{"formula": "hafnium selenide (HfSe)", "sg": "P-6m2, hexagonal", "xc": "r2SCAN+rVV10", "magnetic moment per atom [Bohr magnetons per atom]": 0.00}
{"formula": "Sc10As3Te3", "sg": "P-62m, hexagonal", "xc": "PBEsol", "bulk modulus [GPa]": 87}